Simulation summary

* ordered RuAs$_{1.5}$P$_{0.5}$ in Pm: r²SCAN a-axis length 5.358 angstrom, length of lattice vector b 2.975 angstrom, lattice parameter c 6.131 angstrom, density 7.781 g/cc, mean NN distance 2.395 angstrom, conventional-cell β 90.85 °
* B$_2$CoMn in Pmc2$_1$, external pressure of 8 GPa: HSE (remark: doubtful: the cell isn't fully relaxed) volume 8.3 Å³/atom
* Br$_6$PbPd in R$\bar{3}$m: DFT-LDA (remark: without LO-TO splitting) top zone-centre optical mode 250 cm-1
* LuO$_3$V in Pnma: OFR2 magnetization M 0.40 μB per atom
* C8H12 in C2/c, at 4 GPa: rVV10 (remark: without LO-TO splitting) top zone-centre optical mode 3182 cm-1
* BeCdO$_4$Sn in I$\bar{4}$: PBE0 theoretical electronic band gap 3.96 eV
* FeHf$_2$In in P4/mmm: GGA-PBEsol volume 18.0 Å³/atom
* Au$_2$IrPd$_4$Pt in I4/mmm: HSE volume 15.4 Å³/atom